First-principles data

When rhombohedral AlBSb₂ (R3m) is calculated with SCAN, the density of states within about 0.2 eV of the Fermi energy is 0.037 states/eV per atom. We ran MN15-L on tetragonal YC2 (I4/mmm) and found that its density of states within about 0.2 eV of the Fermi energy is 0.244 states/eV per atom and its ⟨vF⟩ is 9.719 10⁵ m/s. We ran vdW-DF-cx on rhombohedral BaLa₂Ir (R3̄m) (+0.5% (0001) biaxial strain) and found that its density of states within about 0.2 eV of the Fermi energy is 0.932 states/eV per atom, its E_strain is 0.416 meV per atom and its direction-averaged in-plane stress σip (positive for tension) is 0.320 GPa. We ran AM05 on LiZnIn2 (R-3m) and found that its density of states within about 0.2 eV of the Fermi energy is 0.376 states/eV per atom. When tetragonal NbNi₈ (I4/mmm) (+1.5% (100) biaxial strain) is calculated with r2SCAN meta-GGA, the density of states within about 0.2 eV of the Fermi energy is 1.008 states/eV per atom, the spin polarisation in the vicinity of the Fermi level is -59.98 % and the maximum site-projected spin moment is 0.400 μ_B. We ran mBEEF on Ta2MoGe2Si4 (C2) (at 9 GPa) and found that its density of states within about 0.2 eV of the Fermi energy is 0.307 states/eV per atom. When hexagonal titanium nitride (P6̄m2) is calculated with r2SCAN+SOC, the density of states within about 0.2 eV of the Fermi energy is 0.457 states/eV per atom, the maximum site-projected spin moment is 0.611 μ_B and the magnitude of the largest atomic orbital magnetic moment is 0.009 μ_B. When tetragonal UCuP₂ (I4/mmm) (+4.5% (001) biaxial strain) is calculated with HSE12s, the density of states within about 0.2 eV of the Fermi energy is 0.195 states/eV per atom, the spin polarisation in the vicinity of the Fermi level is 16.08 % and the maximum site-projected spin moment is 1.858 μ_B. When In2Ni3As (R-3m) (on the lattice of Mg2Ni3As) is calculated with DFT (PBEsol), the density of states within about 0.2 eV of the Fermi energy is 0.480 states/eV per atom. We ran HSE06 hybrid DFT on Mn2MoN (R3m) and found that its density of states within about 0.2 eV of the Fermi energy is 0.407 states/eV per atom, its spin polarisation in the vicinity of the Fermi level is 4.44 % and its maximum site-projected spin moment is 2.997 μ_B. We ran revTPSS on tetragonal YB₂C₂ (P4/mbm) and found that its density of states within about 0.2 eV of the Fermi energy is 0.179 states/eV per atom. When rhombohedral BaIrCu₂ (R3̄m) (keeping the BaNiCu₂ lattice) is calculated with r2SCAN+rVV10, the density of states within about 0.2 eV of the Fermi energy is 0.536 states/eV per atom and the ⟨vF⟩ is 4.128 10⁵ m/s. We ran r2SCAN meta-GGA on hexagonal AuCuIn₂ (P6̄m2) and found that its density of states within about 0.2 eV of the Fermi energy is 0.376 states/eV per atom. We ran r2SCAN meta-GGA on Ir2ZnGa (Fm-3m) and found that its density of states within about 0.2 eV of the Fermi energy is 0.225 states/eV per atom and its ⟨vF⟩ is 10.47 10⁵ m/s. When cubic Pd₆Cu₂B (Fm3̄m) (keeping the Pd₆Ag₂B lattice) is calculated with DFT-LDA, the density of states within about 0.2 eV of the Fermi energy is 0.534 states/eV per atom. When Nb2Ru (P-3m1) is calculated with HSE06 hybrid DFT, the density of states within about 0.2 eV of the Fermi energy is 0.324 states/eV per atom, the polycrystalline shear modulus in the Voigt-Reuss-Hill approximation is 107.7 GPa, the Young's modulus (Voigt–Reuss–Hill average) is 281.1 GPa, the elastic modulus C11 is 374.8 GPa, the elastic modulus C12 is 157.7 GPa and the elastic modulus C13 is 185.9 GPa.